Calculated properties

| crystal | symmetry | theory | calculated density [g/cm3] | formation energy ΔE_cp relative to the most competing phases [meV atom⁻¹] | cohesive energy per atom [eV atom⁻¹] | density of states at the Fermi level [per eV per atom] |
|---|---|---|---|---|---|---|
| cubic Ir7Sc4Si6 | Im-3m | r²SCAN | 10.89 | -30 | 6.66 | 0.37 |
| orthorhombic AlSiZr2 | Amm2 | r²SCAN | 5.25 | 25 | 5.69 | 0.48 |